Boltzmann equation in PET-MAD, on a structure that the potential relaxed and DFT didn't run on tetragonal Be2PdS3 (P-4m2), temperature: 300 finished: off-diagonal share of the lattice thermal conductivity at 300 K in an MLIP-based BTE calculation = 0.0 %, relative weight of the four-phonon channel in the scattering of phonons that carry heat, from MLIP-based Boltzmann transport at 300 K = 5 %, phonon MFP at 50% of cumulative κL at 300 K from the Boltzmann transport equation with an MLIP = 92.7 nm
Boltzmann equation in PET-OMat, on a structure that the potential relaxed and DFT didn't run on rhombohedral KTmS2 (R-3m), temperature: 300 finished: off-diagonal share of the lattice thermal conductivity at 300 K in an MLIP-based BTE calculation = 2 %, relative weight of the four-phonon channel in the scattering of phonons that carry heat, from MLIP-based Boltzmann transport at 300 K = 8 %, phonon MFP at 50% of cumulative κL at 300 K from the Boltzmann transport equation with an MLIP = 21.5 nm
Boltzmann equation in PET-MAD, on a structure that the potential relaxed and DFT didn't run on calcite-type ScBO3 (R-3c), temperature: 300 finished: off-diagonal share of the lattice thermal conductivity at 300 K in an MLIP-based BTE calculation = 3 %, relative weight of the four-phonon channel in the scattering of phonons that carry heat, from MLIP-based Boltzmann transport at 300 K = 6 %, phonon MFP at 50% of cumulative κL at 300 K from the Boltzmann transport equation with an MLIP = 29.4 nm
Boltzmann equation in PET-MAD, on a structure that the potential relaxed and DFT didn't run on LiCu2VS4 (P-42m), temperature: 300 finished: off-diagonal share of the lattice thermal conductivity at 300 K in an MLIP-based BTE calculation = 3 %, relative weight of the four-phonon channel in the scattering of phonons that carry heat, from MLIP-based Boltzmann transport at 300 K = 18 %, phonon MFP at 50% of cumulative κL at 300 K from the Boltzmann transport equation with an MLIP = 32.4 nm
Boltzmann equation in PET-MAD, on a structure that the potential relaxed and DFT didn't run on monoclinic Si3O4NCl (Cm), temperature: 300 finished: off-diagonal share of the lattice thermal conductivity at 300 K in an MLIP-based BTE calculation = 1 %, relative weight of the four-phonon channel in the scattering of phonons that carry heat, from MLIP-based Boltzmann transport at 300 K = 13 %, phonon MFP at 50% of cumulative κL at 300 K from the Boltzmann transport equation with an MLIP = 23.0 nm
Boltzmann equation in PET-MAD, on a structure that the potential relaxed and DFT didn't run on monoclinic MgSc2S4 (C2/m), temperature: 300 finished: off-diagonal share of the lattice thermal conductivity at 300 K in an MLIP-based BTE calculation = 9 %, relative weight of the four-phonon channel in the scattering of phonons that carry heat, from MLIP-based Boltzmann transport at 300 K = 7 %, phonon MFP at 50% of cumulative κL at 300 K from the Boltzmann transport equation with an MLIP = 15.8 nm
Boltzmann equation in PET-MAD, on a structure that the potential relaxed and DFT didn't run on monoclinic Ba3In2P4 (C2/c), temperature: 300 finished: off-diagonal share of the lattice thermal conductivity at 300 K in an MLIP-based BTE calculation = 9 %, relative weight of the four-phonon channel in the scattering of phonons that carry heat, from MLIP-based Boltzmann transport at 300 K = 11 %, phonon MFP at 50% of cumulative κL at 300 K from the Boltzmann transport equation with an MLIP = 35.4 nm
Boltzmann equation in PET-MAD, on a structure that the potential relaxed and DFT didn't run on monoclinic ZnAc2SnO6 (P2_1/c), temperature: 300 finished: off-diagonal share of the lattice thermal conductivity at 300 K in an MLIP-based BTE calculation = 24 %, relative weight of the four-phonon channel in the scattering of phonons that carry heat, from MLIP-based Boltzmann transport at 300 K = 8 %, phonon MFP at 50% of cumulative κL at 300 K from the Boltzmann transport equation with an MLIP = 14.4 nm
Boltzmann equation in PET-OMAD, on a structure that the potential relaxed and DFT didn't run on NbSeCl (P63mc), temperature: 300 finished: off-diagonal share of the lattice thermal conductivity at 300 K in an MLIP-based BTE calculation = 0.0 %, relative weight of the four-phonon channel in the scattering of phonons that carry heat, from MLIP-based Boltzmann transport at 300 K = 2 %, phonon MFP at 50% of cumulative κL at 300 K from the Boltzmann transport equation with an MLIP = 105.7 nm
Boltzmann equation in PET-OMAD, on a structure that the potential relaxed and DFT didn't run on orthorhombic KBaRhAs2 (Cmcm), temperature: 300 finished: off-diagonal share of the lattice thermal conductivity at 300 K in an MLIP-based BTE calculation = 10 %, relative weight of the four-phonon channel in the scattering of phonons that carry heat, from MLIP-based Boltzmann transport at 300 K = 9 %, phonon MFP at 50% of cumulative κL at 300 K from the Boltzmann transport equation with an MLIP = 12.8 nm
Boltzmann equation in PET-OMat, on a structure that the potential relaxed and DFT didn't run on Na4UO5 (I4/m), temperature: 300 finished: off-diagonal share of the lattice thermal conductivity at 300 K in an MLIP-based BTE calculation = 7 %, relative weight of the four-phonon channel in the scattering of phonons that carry heat, from MLIP-based Boltzmann transport at 300 K = 11 %, phonon MFP at 50% of cumulative κL at 300 K from the Boltzmann transport equation with an MLIP = 40.2 nm
Boltzmann equation in PET-OMat, on a structure that the potential relaxed and DFT didn't run on trigonal Bi2UO6 (P-3m1), temperature: 300 finished: off-diagonal share of the lattice thermal conductivity at 300 K in an MLIP-based BTE calculation = 18 %, relative weight of the four-phonon channel in the scattering of phonons that carry heat, from MLIP-based Boltzmann transport at 300 K = 8 %, phonon MFP at 50% of cumulative κL at 300 K from the Boltzmann transport equation with an MLIP = 9.7 nm
Boltzmann equation in PET-MAD, on a structure that the potential relaxed and DFT didn't run on Y2Zn3P4 (P63/mmc), temperature: 300 finished: off-diagonal share of the lattice thermal conductivity at 300 K in an MLIP-based BTE calculation = 3 %, relative weight of the four-phonon channel in the scattering of phonons that carry heat, from MLIP-based Boltzmann transport at 300 K = 9 %, phonon MFP at 50% of cumulative κL at 300 K from the Boltzmann transport equation with an MLIP = 36.1 nm
Boltzmann equation in PET-MAD, on a structure that the potential relaxed and DFT didn't run on cubic TiRuTe (F-43m), temperature: 300 finished: off-diagonal share of the lattice thermal conductivity at 300 K in an MLIP-based BTE calculation = 0.0 %, relative weight of the four-phonon channel in the scattering of phonons that carry heat, from MLIP-based Boltzmann transport at 300 K = 6 %, phonon MFP at 50% of cumulative κL at 300 K from the Boltzmann transport equation with an MLIP = 63.2 nm
Boltzmann equation in PET-MAD, on a structure that the potential relaxed and DFT didn't run on monoclinic RbAlSe2 (C2/c), temperature: 300 finished: off-diagonal share of the lattice thermal conductivity at 300 K in an MLIP-based BTE calculation = 12 %, relative weight of the four-phonon channel in the scattering of phonons that carry heat, from MLIP-based Boltzmann transport at 300 K = 17 %, phonon MFP at 50% of cumulative κL at 300 K from the Boltzmann transport equation with an MLIP = 4.3 nm
Boltzmann equation in PET-MAD, on a structure that the potential relaxed and DFT didn't run on monoclinic Hg2Pt3O8 (C2/m), temperature: 300 finished: off-diagonal share of the lattice thermal conductivity at 300 K in an MLIP-based BTE calculation = 2 %, relative weight of the four-phonon channel in the scattering of phonons that carry heat, from MLIP-based Boltzmann transport at 300 K = 7 %, phonon MFP at 50% of cumulative κL at 300 K from the Boltzmann transport equation with an MLIP = 31.7 nm
Boltzmann equation in PET-MAD, on a structure that the potential relaxed and DFT didn't run on antiperovskite Sr3BiN, temperature: 300 finished: off-diagonal share of the lattice thermal conductivity at 300 K in an MLIP-based BTE calculation = 7 %, relative weight of the four-phonon channel in the scattering of phonons that carry heat, from MLIP-based Boltzmann transport at 300 K = 12 %, phonon MFP at 50% of cumulative κL at 300 K from the Boltzmann transport equation with an MLIP = 7.3 nm
Boltzmann equation in PET-MAD, on a structure that the potential relaxed and DFT didn't run on orthorhombic CsGaOBr2 (Pbcm), temperature: 300 finished: off-diagonal share of the lattice thermal conductivity at 300 K in an MLIP-based BTE calculation = 14 %, relative weight of the four-phonon channel in the scattering of phonons that carry heat, from MLIP-based Boltzmann transport at 300 K = 14 %, phonon MFP at 50% of cumulative κL at 300 K from the Boltzmann transport equation with an MLIP = 4.2 nm
Boltzmann equation in PET-OMat, on a structure that the potential relaxed and DFT didn't run on hexagonal Ba3Co(CN)3 (P6_3/m), temperature: 300 finished: off-diagonal share of the lattice thermal conductivity at 300 K in an MLIP-based BTE calculation = 6 %, relative weight of the four-phonon channel in the scattering of phonons that carry heat, from MLIP-based Boltzmann transport at 300 K = 14 %, phonon MFP at 50% of cumulative κL at 300 K from the Boltzmann transport equation with an MLIP = 40.9 nm